formula, space group, system, functional, remark, "Huang Rhys factor (charge +2, from the geometry of charge +1)", "effective phonon energy (charge +2, along the +2/+1 configuration coordinate) [meV]", "effective phonon energy (charge +1, along the +2/+1 configuration coordinate) [meV]"
β-Ga2O3, C2/m, "S on O's site next to a vacancy of O, on the O site with 3 Ga neighbours at a mean 1.91 Å and the O site with 3 Ga neighbours at a mean 1.91 Å, net spin 0 μB at charge +2 and 1 μB at charge +1, in a metastable form at charge +2", DD-r2SCAN, one charge is never the lowest (negative U); one vibration describes it poorly; such values missed their lab check, 90, 15, 22